DFT results

## Hf2Sb3Zr3 in P6_3/mcm, no. 193, Nb replacing Hf (Nb_Hf), 1 in 8
PBEsol results
substitution energy: 0.34 eV

## Ba2PdZn4Ge3 in C222, Al substituting for Zn (site 3 of 3), 1 in 12
HSE06 results
remark: doubtful: it includes the strain energy of another functional's geometry
substitution energy: -0.27 eV

## Ni12Zr in C2/m, no. 12, Cu replacing Ni (Cu_Ni) (12-fold site), 1 in 24
PBEsol results
remark: doubtful: it relaxed to a cell whose proportions differ from the given one's by over 8%
substitution energy: 0.13 eV

## InMo2O8Rb in P-3m1, no. 164, N replacing O (N_O) (1-fold site), 1 in 24
HSE06 results
remark: doubtful: it includes the strain energy of another functional's geometry
substitution energy: 5.36 eV

## ordered AlAs0.6Sb0.4 in R3m, no. 160, P replacing As (P_As) (site 1 of 3), 1 in 21
r2SCAN results
substitution energy: -0.07 eV

## CdMgSe3Zn in P3m1, no. 156, As replacing Se (As_Se) (next to 1 Cd and 3 Mg), 1 in 12
r²SCAN+D3(BJ) results
substitution energy: 2.87 eV

## O6TaTi2 in P4_2/mnm, no. 136, F replacing O (F_O) (site 1 of 2), 1 in 24
SevenNet-0 (machine-learned potential) results
substitution energy: 0.18 eV

## Sr2AgGeSi2 in Fmmm, Ga substituting for Si, 1 in 8
r2SCAN results
substitution energy: 0.07 eV

## YAlO3 in Pnma, Hg substituting for Al, 1 in 8
LDA results
remark: doubtful: it includes the strain energy of another functional's geometry
substitution energy: 10.65 eV

## CdO4U in R-3m, no. 166, Tl replacing Cd (Tl_Cd), 1 in 4
r2SCAN results
substitution energy: 1.88 eV

## C7Hf5Ti2 in P-1, no. 2, Zr replacing Hf (Zr_Hf) (site 3 of 3), 1 in 10
BLYP results
remark: doubtful: it includes the strain energy of another functional's geometry
substitution energy: 0.17 eV

## C2TiW in Pmm2, no. 25, Ta replacing Ti (Ta_Ti), 1 in 8
r²SCAN+SOC results
substitution energy: -0.22 eV